Mo6 cluster adsorbed on clean alpha-Al2O3(0001), unreacted with the surface
functional: rev-vdW-DF2
remark: the same calculation in r2SCAN+rVV10 missed its lab check; the flat form isn't level
energy of the heaped or upright form less the flat-lying form: -0.16 eV

Ti_5 cluster on the clean MgO(100) surface, unreacted with the surface
functional: r2SCAN+rVV10
remark: this method missed its lab check
energy of the heaped or upright form less the flat-lying form: -0.96 eV

In_4 supported on bare W2N(001) with the tetragonal β-Mo2N structure, unreacted with the surface
functional: r2SCAN+rVV10
remark: this method missed its lab check; the program warned about an electronic state; the slab's magnetism may be an artefact; the surface is metastable, as it has a lower form
energy of the heaped or upright form less the flat-lying form: 0.90 eV

a 4-atom Ru cluster on bare TaC(100), unreacted with the surface
functional: RPBE
remark: the same calculation in r2SCAN+rVV10 missed its lab check; its magnetic state differs between methods
energy of the heaped or upright form less the flat-lying form: 0.69 eV

a 5-atom Pt cluster on a free monolayer of MoS2, with one top S in 16 missing, unreacted with the surface
functional: rev-vdW-DF2
remark: the same calculation in r2SCAN+rVV10 missed its lab check; the flat form isn't level
energy of the heaped or upright form less the flat-lying form: -1.42 eV

Cu_6 cluster on the clean InP(110) surface, unreacted with the surface
functional: DFT (PBEsol)
remark: the same calculation in r2SCAN+rVV10 missed its lab check; may include a change of the surface itself; an atom lies within the surface; rests on an intact structure that is metastable against reacting with the surface; the flat form isn't level
energy of the heaped or upright form less the flat-lying form: -0.23 eV

adsorbed Ru cluster of size n = 6 on Ta(110), unreacted with the surface
functional: r2SCAN+rVV10
remark: this method missed its lab check
energy of the heaped or upright form less the flat-lying form: 2.73 eV

Pt_4 on monolayer h-BN, unreacted with the surface
functional: DFT (PBEsol)
remark: the same calculation in r2SCAN+rVV10 missed its lab check; a much lower form may have been missed; the flat form may be barely stable, or a saddle
energy of the heaped or upright form less the flat-lying form: -2.29 eV

Ir_6 cluster on 1L-MoTe2, unreacted with the surface
functional: HSE06+D3(BJ)//r2SCAN+rVV10
remark: the same calculation in r2SCAN+rVV10 missed its lab check; rests on an intact structure that is metastable against reacting with the surface; the program warned about an electronic state; the flat form isn't level
energy of the heaped or upright form less the flat-lying form: -1.00 eV

cluster of 6 iridium atoms on the (101) face of α-cristobalite SiO2 bearing 4.9 NH2 groups per square nanometer, unreacted with the surface
functional: HSE06+D3(BJ)//r2SCAN+rVV10
remark: the same calculation in r2SCAN+rVV10 missed its lab check; may include a change of the surface itself; the surface is metastable, as it has a lower form
energy of the heaped or upright form less the flat-lying form: -2.14 eV

Pd_4 cluster on 1L-WSe2, unreacted with the surface
functional: DFT (PBEsol)
remark: the same calculation in r2SCAN+rVV10 missed its lab check
energy of the heaped or upright form less the flat-lying form: 0.10 eV

rhenium cluster (n = 4) on a graphene support, unreacted with the surface
functional: r2SCAN+rVV10
remark: this method missed its lab check
energy of the heaped or upright form less the flat-lying form: -0.64 eV

4-atom copper cluster on the bare (0001) face of β-Si3N4, unreacted with the surface
functional: r2SCAN+rVV10
remark: this method missed its lab check; the surface is metastable, as it has a lower form
energy of the heaped or upright form less the flat-lying form: 0.65 eV

a 4-atom Co cluster on Si(111), with one CH3 on each top Si atom, unreacted with the surface
functional: r2SCAN+rVV10
remark: this method missed its lab check; may include a change of the surface itself; an atom lies within the surface; rests on an intact structure that is metastable against reacting with the surface; the flat form isn't level
energy of the heaped or upright form less the flat-lying form: -0.06 eV

5-atom W cluster on TiN(111) terminated by a complete O layer at the positions of the next N layer, unreacted with the surface
functional: DFT (PBEsol)
remark: the same calculation in r2SCAN+rVV10 missed its lab check; the program warned about an electronic state; an idealized termination
energy of the heaped or upright form less the flat-lying form: -1.31 eV

a 4-atom Ta cluster on Cu(111), unreacted with the surface
functional: RPBE
remark: the same calculation in r2SCAN+rVV10 missed its lab check
energy of the heaped or upright form less the flat-lying form: 0.25 eV

Ru_5 cluster on 1L-WS2, unreacted with the surface
functional: DFT (PBEsol)
remark: the same calculation in r2SCAN+rVV10 missed its lab check; the flat form isn't level
energy of the heaped or upright form less the flat-lying form: -1.61 eV

Ag_4 on unpassivated Ge(100) p(2×2) (buckled-dimer reconstruction), unreacted with the surface
functional: rev-vdW-DF2
remark: the same calculation in r2SCAN+rVV10 missed its lab check; may include a change of the surface itself; an atom lies within the surface
energy of the heaped or upright form less the flat-lying form: 0.56 eV

adsorbed Ag cluster of size n = 5 on Ti(0001), unreacted with the surface
functional: r2SCAN+rVV10
remark: this method missed its lab check; the slab's magnetism may be an artefact
energy of the heaped or upright form less the flat-lying form: 1.02 eV

Ta_2 cluster on the clean GaN(10-10) surface, unreacted with the surface
functional: r2SCAN+rVV10
remark: this method missed its lab check; rests on an intact structure that is metastable against reacting with the surface
energy of the heaped or upright form less the flat-lying form: 2.92 eV

Mo_5 cluster on the clean TiC(100) surface, unreacted with the surface
functional: RPBE
remark: the same calculation in r2SCAN+rVV10 missed its lab check
energy of the heaped or upright form less the flat-lying form: -0.38 eV

Ag_3 cluster on the clean AlN(10-10) surface, unreacted with the surface
functional: r2SCAN+rVV10
remark: this method missed its lab check; the heaped form may be barely stable, or a saddle
energy of the heaped or upright form less the flat-lying form: 0.89 eV

Ru5 adsorbed on single-layer 1T-HfS2, unreacted with the surface
functional: rev-vdW-DF2
remark: the same calculation in r2SCAN+rVV10 missed its lab check; a larger cell may hold a lower, longer shape; rests on an intact structure that is metastable against reacting with the surface
energy of the heaped or upright form less the flat-lying form: 1.63 eV

adsorbed Ti cluster of size n = 4 on Ru(0001), unreacted with the surface
functional: r2SCAN+rVV10
remark: this method missed its lab check
energy of the heaped or upright form less the flat-lying form: 3.48 eV

adsorbed Al cluster of size n = 4 on Co(0001), unreacted with the surface
functional: RPBE
remark: the same calculation in r2SCAN+rVV10 missed its lab check; a larger cell may hold a lower, longer shape
energy of the heaped or upright form less the flat-lying form: 0.85 eV

a 5-atom Ir cluster on bare RuO2(110), unreacted with the surface
functional: DFT (PBEsol)
remark: the same calculation in r2SCAN+rVV10 missed its lab check; the slab's magnetism may be an artefact
energy of the heaped or upright form less the flat-lying form: -1.18 eV

4-atom Mo cluster on bare C54-TiSi2(001), unreacted with the surface
functional: DFT (PBEsol)
remark: the same calculation in r2SCAN+rVV10 missed its lab check; rests on an intact structure that is metastable against reacting with the surface; the thin slab distorts; the surface is metastable, as it has a lower form
energy of the heaped or upright form less the flat-lying form: 2.24 eV

5-atom Ta cluster on bare θ-TaN(0001), ending in Ta, unreacted with the surface
functional: DFT (PBEsol)
remark: the same calculation in r2SCAN+rVV10 missed its lab check
energy of the heaped or upright form less the flat-lying form: 1.34 eV

Pt_2 cluster on the clean ZrN(100) surface, unreacted with the surface
functional: DFT (PBEsol)
remark: the same calculation in r2SCAN+rVV10 missed its lab check
energy of the heaped or upright form less the flat-lying form: 0.69 eV

a 2-atom Ir cluster on monolayer MoSe2, unreacted with the surface
functional: r2SCAN+rVV10
remark: this method missed its lab check; rests on an intact structure that is metastable against reacting with the surface; the program warned about an electronic state; the flat form isn't level
energy of the heaped or upright form less the flat-lying form: -0.13 eV

adsorbed Pt cluster of size n = 5 on Mo(110), unreacted with the surface
functional: r2SCAN+rVV10
remark: this method missed its lab check
energy of the heaped or upright form less the flat-lying form: 2.36 eV

a 6-atom Ru cluster on bare RuAl(110), unreacted with the surface
functional: RPBE
remark: the same calculation in r2SCAN+rVV10 missed its lab check; a larger cell may hold a lower, longer shape
energy of the heaped or upright form less the flat-lying form: 0.70 eV